DFT results

## Cu15Ga16Te32Tl [P1]
HSEsol results
ρ_calc: 6.09 g cm⁻³
decomposition energy (negative if stable): 24 meV per atom

## As4ClCs3O12Ta2 [R-3m]
r2SCAN results
ρ_calc: 4.96 g cm⁻³
decomposition energy (negative if stable): 23 meV per atom
atomization energy per atom: 5.03 eV atom⁻¹

## BaPb7Zr7TcO24 [R3]
r2SCAN results
ρ_calc: 7.88 g cm⁻³
decomposition energy (negative if stable): 35 meV per atom
atomization energy per atom: 6.05 eV atom⁻¹

## As2C2Ta3 [P-3m1]
r2SCAN results
ρ_calc: 11.72 g cm⁻³
decomposition energy (negative if stable): 191 meV per atom
atomization energy per atom: 6.84 eV atom⁻¹
electronic density of states at the Fermi level N(E_F): 0.40 per eV per atom

## NaCa5Cu6P5Te [Cm]
r²SCANh results
ρ_calc: 4.26 g cm⁻³
decomposition energy (negative if stable): 65 meV per atom

## La3ZnInS7 [P63]
r²SCAN+rVV10 results
ρ_calc: 4.77 g cm⁻³
decomposition energy (negative if stable): 28 meV per atom
atomization energy per atom: 5.11 eV atom⁻¹

## N4ScTi5 [C2/m]
r2SCAN results
ρ_calc: 4.85 g cm⁻³
decomposition energy (negative if stable): 67 meV per atom
atomization energy per atom: 6.30 eV atom⁻¹
electronic density of states at the Fermi level N(E_F): 0.40 per eV per atom

## Pd6SbSi [Pmc21]
r2SCAN results
ρ_calc: 10.32 g cm⁻³
decomposition energy (negative if stable): 56 meV per atom
atomization energy per atom: 4.44 eV atom⁻¹
electronic density of states at the Fermi level N(E_F): 0.37 per eV per atom

## Ni7Pt [Fm-3m]
r2SCAN results
ρ_calc: 11.15 g cm⁻³
decomposition energy (negative if stable): 10 meV per atom
atomization energy per atom: 4.82 eV atom⁻¹
electronic density of states at the Fermi level N(E_F): 1.11 per eV per atom

## S8ThZr3 [P-3m1]
r²SCAN+D4 results
ρ_calc: 4.23 g cm⁻³
decomposition energy (negative if stable): 84 meV per atom

## As4S4 [C2/c]
r²SCAN+rVV10 results
ρ_calc: 3.54 g cm⁻³
decomposition energy (negative if stable): -8 meV per atom
atomization energy per atom: 3.23 eV atom⁻¹
experiment: As4S4 (realgar, P21/c): density 3.6 g/cm³

## AgO3Pt [Cmmm]
r2SCAN results
ρ_calc: 9.67 g cm⁻³
decomposition energy (negative if stable): -25 meV per atom
atomization energy per atom: 3.85 eV atom⁻¹
electronic density of states at the Fermi level N(E_F): 0.45 per eV per atom

## Al3Sb3Te2Zn2 [Cmc21]
r²SCAN+rVV10 results
ρ_calc: 4.80 g cm⁻³
decomposition energy (negative if stable): 16 meV per atom
atomization energy per atom: 3.14 eV atom⁻¹

## Ir4VZn3 [Pmmn]
r2SCAN results
ρ_calc: 15.56 g cm⁻³
decomposition energy (negative if stable): 50 meV per atom
atomization energy per atom: 5.07 eV atom⁻¹
electronic density of states at the Fermi level N(E_F): 0.32 per eV per atom

## Ni3Sn2 [Pnma]
r2SCAN results
ρ_calc: 9.25 g cm⁻³
decomposition energy (negative if stable): -15 meV per atom
atomization energy per atom: 4.31 eV atom⁻¹
electronic density of states at the Fermi level N(E_F): 0.58 per eV per atom

## MgTiTeO6 [P312]
r2SCAN results
ρ_calc: 4.90 g cm⁻³
decomposition energy (negative if stable): 57 meV per atom
atomization energy per atom: 5.11 eV atom⁻¹

## lanthanum orthotantalate [Pna21]
r2SCAN results
ρ_calc: 7.75 g cm⁻³
decomposition energy (negative if stable): -53 meV per atom
atomization energy per atom: 7.39 eV atom⁻¹

## B2HgO6Zr [R-3]
r2SCAN results
ρ_calc: 5.99 g cm⁻³
decomposition energy (negative if stable): 32 meV per atom
atomization energy per atom: 6.03 eV atom⁻¹

## cassiterite (tin(IV) oxide)
r2SCAN results
ρ_calc: 6.90 g cm⁻³
decomposition energy (negative if stable): -514 meV per atom
atomization energy per atom: 4.85 eV atom⁻¹
experiment: density 6.9 g/cm³ (cassiterite, average for mineral), cohesive energy 330 kcal/mol, or 4.77 eV per atom (rutile)

## ordered In0.5Ga0.5F2 [Pnma]
r2SCAN results
ρ_calc: 4.81 g cm⁻³
atomization energy per atom: 4.01 eV atom⁻¹

## Ag5CuIn2 [P4/mmm]
r2SCAN results
ρ_calc: 9.81 g cm⁻³
decomposition energy (negative if stable): 51 meV per atom
atomization energy per atom: 2.88 eV atom⁻¹
electronic density of states at the Fermi level N(E_F): 0.29 per eV per atom

## NiPd15BeBi7 [P1]
r2SCAN results
ρ_calc: 12.14 g cm⁻³
atomization energy per atom: 3.79 eV atom⁻¹
electronic density of states at the Fermi level N(E_F): 0.40 per eV per atom

## HfNiO6Sc2 [R3]
r²SCAN+U results
ρ_calc: 6.11 g cm⁻³

## O6OsTi2 [P42/mnm]
r2SCAN results
ρ_calc: 6.66 g cm⁻³
decomposition energy (negative if stable): 49 meV per atom
atomization energy per atom: 6.36 eV atom⁻¹

## N21Ti19 [Cm]
r2SCAN results
ρ_calc: 5.07 g cm⁻³
decomposition energy (negative if stable): 44 meV per atom
atomization energy per atom: 6.58 eV atom⁻¹
electronic density of states at the Fermi level N(E_F): 0.31 per eV per atom

## C7Pb3Zr8 [R-3m]
r2SCAN results
ρ_calc: 8.02 g cm⁻³
decomposition energy (negative if stable): 23 meV per atom
atomization energy per atom: 6.79 eV atom⁻¹
electronic density of states at the Fermi level N(E_F): 0.28 per eV per atom

## AsFe6Ge [P-6m2]
r2SCAN results
ρ_calc: 8.03 g cm⁻³
decomposition energy (negative if stable): 47 meV per atom
atomization energy per atom: 4.37 eV atom⁻¹
electronic density of states at the Fermi level N(E_F): 0.55 per eV per atom

## SbSiTa [P4/nmm]
r2SCAN results
ρ_calc: 10.06 g cm⁻³
decomposition energy (negative if stable): 71 meV per atom
atomization energy per atom: 5.34 eV atom⁻¹
electronic density of states at the Fermi level N(E_F): 0.20 per eV per atom

## W2Os3Ir3 [P21/m]
PBEsol results
ρ_calc: 21.97 g cm⁻³
decomposition energy (negative if stable): 125 meV per atom
electronic density of states at the Fermi level N(E_F): 0.61 per eV per atom

## CsCuSe2TeU [Cmcm]
r²SCAN+rVV10 results
ρ_calc: 6.24 g cm⁻³
decomposition energy (negative if stable): 19 meV per atom
atomization energy per atom: 4.34 eV atom⁻¹

## Co14Fe6Ga10Rb [P-4m2]
r2SCAN results
ρ_calc: 7.66 g cm⁻³
decomposition energy (negative if stable): 52 meV per atom
atomization energy per atom: 4.17 eV atom⁻¹
electronic density of states at the Fermi level N(E_F): 0.33 per eV per atom

## cubic barium zirconium oxide [Pm-3m], no spin
r2SCAN results
ρ_calc: 6.17 g cm⁻³
atomization energy per atom: 6.83 eV atom⁻¹
experiment: BaZrO3 (cubic, Pm-3m): density 6.26 g/cm³ (theoretical (X-ray) density)